{"compound": "Fe3Sn2Ge", "space_group": "P6/mmm", "system": "↑↑↓", "method": "r2SCAN+SOC", "highest spin moment of any atom [Bohr magnetons]": 2.296, "largest single-atom μ_orb (magnitude) [Bohr magnetons]": 0.053}
{"compound": "PdSe2Br6", "space_group": "P-1", "method": "optB88-vdW", "bulk modulus B0 [GPa]": 16}
{"compound": "Ba2AuO2Br", "space_group": "R-3m", "method": "SCAN", "electron effective mass [m_e]": 0.62}
{"compound": "Fe4IrNiSi2", "space_group": "P-4m2", "method": "r2SCAN meta-GGA", "enthalpy of formation [eV/atom]": -0.3}
{"compound": "Cr8Co", "space_group": "I4/mmm", "system": "(001) plane strained biaxially by +4.5%, remaining dimensions unchanged", "method": "MEAM (force field)", "elastic strain energy [meV atom⁻¹]": 54.31, "half-trace of the in-plane stress tensor (compression negative) [GPa]": 14.59}
{"compound": "Cd4Hg3S2Se5", "space_group": "R3m", "method": "DFT (PBEsol)", "cell volume per atom [Å³ per atom]": 22}
{"compound": "W2NiPt", "space_group": "Cmcm", "method": "r2SCAN meta-GGA", "DOS near EF (about ±0.4 eV) [states/eV per atom]": 0.778, "energy relative to the Pmmm ordering [meV atom⁻¹]": 14.08}
{"compound": "Hf6CoGa2", "space_group": "P-62m", "system": "under 12 GPa", "method": "r2SCAN meta-GGA", "cell volume per atom [Å³ per atom]": 18}
{"compound": "Hf4NiSb", "space_group": "P4/mcc", "method": "r2SCAN meta-GGA", "enthalpy of formation [eV/atom]": -0.4}
{"compound": "C2N2Te3", "space_group": "Pnma", "system": "under 1 GPa", "method": "DD-RSH-CAM", "calculated minimum vertical band gap [eV]": 2.742}
{"compound": "ordered TiTe1.25S0.75", "space_group": "Cm", "method": "rev-vdW-DF2", "DOS near EF (about ±0.4 eV) [states/eV per atom]": 0.468}
{"compound": "L12 AlCo3", "system": "(001) plane strained biaxially by +3%, remaining dimensions unchanged", "method": "HLE17", "DOS near EF (about ±0.2 eV) [states/eV per atom]": 0.547, "average vF [10⁵ m/s]": 3.282, "degree of spin polarisation around EF [%]": -33.34, "highest spin moment of any atom [Bohr magnetons]": 1.534}